{"formula": "BaAl2S4", "sg": "I422", "xc": "PET-MAD-S 1.6 (machine-learned potential)", "c44 [GPa]": 22.48, "Poisson's ratio from the Hill-averaged bulk and shear moduli": 0.244, "vL (polycrystal) [km s⁻¹]": 4.703, "transverse acoustic velocity vT in polycrystalline form [km s⁻¹]": 2.738, "ΘD (elastic) [K]": 306.1}